First-principles data

NaFeSnO4 [Pmc21] by r2SCAN+U => Λ50 (r2SCAN+U phonon BTE, 300 K) 27.6 nm, Γ_4ph/Γ_total of heat-carrying phonons at 300 K (r2SCAN+U, BTE) 7.8 %
Ni2LiO4 [Imma] by r2SCAN+U => Λ50 (r2SCAN+U phonon BTE, 300 K) 88.4 nm, Γ_4ph/Γ_total of heat-carrying phonons at 300 K (r2SCAN+U, BTE) 2.0 %
NaGdTi2O6 [Pmn21] by r2SCAN+U => Λ50 (r2SCAN+U phonon BTE, 300 K) 22.2 nm, Γ_4ph/Γ_total of heat-carrying phonons at 300 K (r2SCAN+U, BTE) 6.8 %
VHfO4 [C2/m] by r2SCAN+U => Λ50 (r2SCAN+U phonon BTE, 300 K) 54.7 nm, Γ_4ph/Γ_total of heat-carrying phonons at 300 K (r2SCAN+U, BTE) 7.9 %, ratio of polycrystalline (50 nm grains) to single-crystal lattice thermal conductivity at 300 K in r2SCAN+U 52.8 %
MnB2O4 [P21/c] by r2SCAN+U => Λ50 (r2SCAN+U phonon BTE, 300 K) 9.7 nm, Γ_4ph/Γ_total of heat-carrying phonons at 300 K (r2SCAN+U, BTE) 10.0 %
Y2CuGe4O12 [P-1] by r2SCAN+U => Λ50 (r2SCAN+U phonon BTE, 300 K) 21.8 nm, Γ_4ph/Γ_total of heat-carrying phonons at 300 K (r2SCAN+U, BTE) 15.9 %
Mg2FeTa2O8 [C2/c] by r2SCAN+U => Λ50 (r2SCAN+U phonon BTE, 300 K) 28.8 nm, Γ_4ph/Γ_total of heat-carrying phonons at 300 K (r2SCAN+U, BTE) 5.0 %
V2AgO6 [P-1] by r2SCAN+U => Λ50 (r2SCAN+U phonon BTE, 300 K) 10.5 nm, Γ_4ph/Γ_total of heat-carrying phonons at 300 K (r2SCAN+U, BTE) 6.9 %
K2CoV2O7 [P-421m] by r2SCAN+U => Λ50 (r2SCAN+U phonon BTE, 300 K) 10.1 nm, Γ_4ph/Γ_total of heat-carrying phonons at 300 K (r2SCAN+U, BTE) 26.5 %
MnSO4 [Cmcm] by r2SCAN+U => Λ50 (r2SCAN+U phonon BTE, 300 K) 10.4 nm, Γ_4ph/Γ_total of heat-carrying phonons at 300 K (r2SCAN+U, BTE) 14.0 %
NaMnAsO4 [Pnma] by r2SCAN+U => Λ50 (r2SCAN+U phonon BTE, 300 K) 18.9 nm, Γ_4ph/Γ_total of heat-carrying phonons at 300 K (r2SCAN+U, BTE) 9.6 %